Computed values

Task: estimate the transition-state theory on PBEsol result for a single Rh adatom at an Ti-substituted B-type step of Rh(111), with every second edge atom replaced by Ti (remark: the same calculation in r2SCAN+rVV10 missed its lab check on barriers; the adatom is metastable, as it's lower once it enters or rearranges the surface; the added element's arrangement is assumed).
Answer: rate per path of hopping on the terrace (25 °C) 8.7e+08 s⁻¹, rate per path of hopping on the terrace (100 °C) 4.2e+09 s⁻¹, rate per path of hopping on the terrace (250 °C) 2.5e+10 s⁻¹ and rate per path of hopping on the terrace (400 °C) 6.9e+10 s⁻¹

Task: estimate the transition-state theory on RPBE with r²SCAN+rVV10's prefactor result for a single Al adatom at a close-packed step of Cu(100) (remark: the same calculation in r2SCAN+rVV10 missed its lab check on barriers).
Answer: rate per path of hopping on the terrace (25 °C) 34000 s⁻¹, rate per path of hopping on the terrace (100 °C) 1.6e+06 s⁻¹, rate per path of hopping on the terrace (250 °C) 1.2e+08 s⁻¹ and rate per path of hopping on the terrace (400 °C) 1.4e+09 s⁻¹

Q: What does transition-state theory on r²SCAN+rVV10 with RPBE's prefactor give for a single Ag adatom at a B step (with a triangular microfacet) of Co(0001) (remark: this method missed its lab check on barriers; only a scale, as the barrier is under 3 kT)?
A: The rate per path of hopping on the terrace (25 °C) is 3.6e+11 s⁻¹, the rate per path of hopping on the terrace (100 °C) is 4.3e+11 s⁻¹, the rate per path of hopping on the terrace (250 °C) is 5.3e+11 s⁻¹ and the rate per path of hopping on the terrace (400 °C) is 5.9e+11 s⁻¹.

Q: What does transition-state theory on r²SCAN+rVV10 give for a single Ir adatom at an Mg-substituted B-type step of Ir(111), with every second edge atom replaced by Mg (remark: this method missed its lab check on barriers; the adatom is metastable, as it's lower once it enters or rearranges the surface; the added element's arrangement is assumed)?
A: The rate per path of hopping on the terrace (25 °C) is 120000 s⁻¹, the rate per path of hopping on the terrace (100 °C) is 3.6e+06 s⁻¹, the rate per path of hopping on the terrace (250 °C) is 1.7e+08 s⁻¹ and the rate per path of hopping on the terrace (400 °C) is 1.4e+09 s⁻¹.